Computed values

compound & system & method & remark & energy change on moving the solute from its most stable bulk Ru site to the most stable segregation site (negative if bound) [eV] \\
\hline
hcp-Ru Σ7 (0001) twist GB with W at the boundary & 0.75 solute atoms per nm² & DFT (PBEsol) & the same calculation in r2SCAN missed its lab check & -0.17 \\